According to DFT (PBEsol), the (001) surface of Au12Ge (Im-3) (3.8 Å film) has a work function of 5.43 eV.
According to PET-MAD-S 1.6 (machine-learned potential), the (101) surface of LaAgF4 (P4/mmm) (13.2 Å film) has a surface energy of 0.45 J/m2.
According to DFT (PBEsol), RbF2 (No. 139) has a computed band gap of 0.00 eV.
According to r2SCAN+D4, Sr2CdTeO6 (No. 12) (remark: doubtful) has a hole mass (harmonic mean over directions) of 2.226 m_e.
According to DFT (LDA), Zr2TaFe(110) surface (No. 99) (10.9 Å thick film) has a density of states within about 0.2 eV of the Fermi level of 1.069 states/eV per atom, a spin polarisation near the Fermi level of -5.63 % and a largest spin moment on one atom of 0.706 μB.
At the DFT (r2SCAN) level, the (100) surface of SrMgAg5 (I-4m2) (3.6 Å film) shows a surface energy of 0.95 J/m2.
According to hybrid DFT (HSE06), Ca5ZnPb3(11-20) surface (No. 193) (9.4 Å thick film) (remark: doubtful: it includes the strain energy of another functional's geometry) has a surface energy of 0.78 J/m2.
At the DFT (r2SCAN) level, Sr2NiPt5Ga8 (No. 139) (small pair separation) (remark: doubtful) shows a density of states within about 0.4 eV of the Fermi level of 0.415 states/eV per atom.
At the vdW-DF2 level, W substituting for Nb in NbAu2 (P6/mmm) (1 in 9) (remark: doubtful: it includes the strain energy of another functional's geometry) shows a substitution energy of 1.91 eV.
According to PET-MAD-S 1.6 (machine-learned potential), V2W5C2N5 (No. 156) has a bulk modulus of 311 GPa.
According to N12, Si-site P in Ca3SiO (No. 74) (1 in every 8 substituted) has a computed gap between filled and empty levels of 0.000 eV.
According to rMS-RPBEl, a sheet of CoTeS (No. 156) (2-layer-thick film) has a density of states within about 0.2 eV of the Fermi level of 0.445 states/eV per atom.